First-principles data

Zr<sub>3</sub>HfC<sub>2</sub> [R-3m] was studied in r2SCAN, where its D<sub>calc</sub> equals 7.72 g/cm^3, its cohesive energy of the solid equals 7.17 eV per atom and its total DOS at the Fermi energy equals 0.534 per eV per atom.

Within r2SCAN, La4SeS2 [R-3m] is found to have a calculated bandgap energy of 0.00 eV.

Within r²SCAN+rVV10, ScHf3Si4 [Pm] is found to have a G of 91 GPa and an elastic modulus (E) of 226 GPa.

Within r2SCAN, CuTaZr [P4/nmm] is found to have a calculated bandgap energy of 0.00 eV.